DFT results

Compound, Case, Theory, Remark, Result
second transition state in the aqueous cleavage of the Si-O bond of Si(OH)F2-OH by F⁻ with NH4⁺, "3 further explicit waters, etchant at 1 mol/L, its parts already together, associative path; at this point: 2 H transfers", B3LYP-D4/C-PCM, -, Si-O distance (bond to the leaving group) 1.703 Å; magnitude of the imaginary frequency 518 cm-1
non-crystalline In–Ga–Zn oxide with [In]:[Ga]:[Zn] = 2:3:1, "O atom (bonded to 1 In, 1 Ga and 1 Zn; 3.05 Å from the defect) at an O vacancy holding one H (charge -1; as H on metal; the missing O was bonded to 1 In, 2 Ga and 1 Zn; nearest metals Ga at 1.6 Å, Ga at 1.8 Å, Zn at 2.5 Å, In at 2.8 Å and Ga at 3.3 Å)", LAK on r2SCAN geometries, "such values missed their lab check; a learned potential made the glass; metals trap two of the electrons, and in HSE06 such forms are almost never as stable as charge +1", quadrupole coupling C_Q of ¹⁷O 4.26 MHz
aqueous cleavage of the Si-Si bond of SiH3-SiH3 (a cluster model of silicon) by water, "direct pathway with no adduct intermediate, in pure water, 2 extra water molecules treated explicitly", LC-ωPBE-D3(BJ)/SMD//B3LYP-D4, this method missed its lab check; the change with temperature is unreliable, "log10 of the Eyring rate per bond in s⁻¹ (80 °C, in pure water) -12.1; log10 of the Eyring rate per bond in s⁻¹ (160 °C, in pure water) -8.9"
monoclinic hafnium(IV) oxide, "vanadium-for-hafnium substitution, charge -1, spin 1, about C1 symmetry, nucleus: Hf with 7 O at 2.04 to 2.25 Å, 3.4 Å from the atom with the most spin", r2SCAN on HSE06 geometries, hardly checked against measurements for such a metal; the isotropic part lacks core polarization, isotropic ¹⁷⁷Hf hyperfine coupling a 2.81 MHz; axial ¹⁷⁷Hf hyperfine coupling b (A∥ = a + 2b) 0.13 MHz
"indium gallium oxide (amorphous, 1 In per 1 Ga)", O atom (of those within 4 Å) whose 1s level changes most at an O vacancy holding one H (charge -1; with two electrons trapped on metals), HSE06 on r2SCAN geometries, such values missed their lab check; a learned potential made the glass; some sites may ionize in a larger cell; some sites aren't minima in HSE06; some sites include a lasting rearrangement of the glass; most sites are probably less stable than at charge +1, size of the quadrupole coupling C_Q of ¹⁷O (mean over the 6 sites where it's bonded to 3 In and 1 Ga) 2.72 MHz; size of the quadrupole coupling C_Q of ¹⁷O (mean over the 8 sites where it's bonded to 1 In and 2 Ga) 5.09 MHz
"Y/H co-doped Hf0.5Zr0.5O2 (antipolar o-phase, Pbca, 3.12% Y on cation sites, 1.56% H on anion sites)", "stress-free, Zr16Hf15YO63H SQS supercell, one configuration", r2SCAN+rVV10, -, volume per cation site 33.41 Å³
amorphous In-Ga oxide (In:Ga = 2:1), "Ga atom (bonded to 5 O; 3.95 Å from the defect) at interstitial H (charge -1; as H on metal; nearest metals In at 1.8 Å, In at 2.0 Å, In at 3.0 Å, In at 3.4 Å and Ga at 3.5 Å)", r²SCAN, such values missed their lab check; a learned potential made the glass; usually not the lowest form at this charge; includes a lasting rearrangement of the glass, quadrupole coupling C_Q of ⁷¹Ga -7.7 MHz; field-gradient asymmetry η 0.67
silicon-doped AlAs (F-43m) with a dopant concentration of 6.8×10²⁰ atoms/cm³ (3.12% of the aluminum replaced), "periodically repeated neutral dopants, lattice constants fixed at the undoped r2SCAN values, no SOC", HSE06 on r2SCAN geometries, not checked against measurements, Fermi level above the conduction band edge (undoped host with as many electrons in jellium) 0.344 eV